First-principles data

r²SCAN predicts that Hf₆Fe₂₃ intermetallic [Fm3̄m] has a mean linear thermal expansion at 300 K in the full quasi-harmonic approximation by r2SCAN of 9.6 10⁻⁶/K and a share of the positive part of the expansion at 300 K that modes with a negative Grüneisen parameter cancel, by r2SCAN of 0.00 %.
r²SCAN predicts that the cesium vanadium nitride CsVN₂ [Fd3̄m] has a mean linear thermal expansion at 300 K in the full quasi-harmonic approximation by r2SCAN of 2.6 10⁻⁶/K and a share of the positive part of the expansion at 300 K that modes with a negative Grüneisen parameter cancel, by r2SCAN of 48 %.
Measurements on Ta2O5 (phase not stated) find a linear thermal expansion coefficient of 0.8 10⁻⁶/K (300 to 673 K). r²SCAN predicts that B-Ta₂O₅ has a mean linear thermal expansion at 300 K in the full quasi-harmonic approximation by r2SCAN of 3.3 10⁻⁶/K and a share of the positive part of the expansion at 300 K that modes with a negative Grüneisen parameter cancel, by r2SCAN of 16 %.
r²SCAN gives the magnesium nickel germanide MgNi₂Ge [Fm3̄m] a mean linear thermal expansion at 300 K in the full quasi-harmonic approximation by r2SCAN of 24.3 10⁻⁶/K and a share of the positive part of the expansion at 300 K that modes with a negative Grüneisen parameter cancel, by r2SCAN of 0.00 %.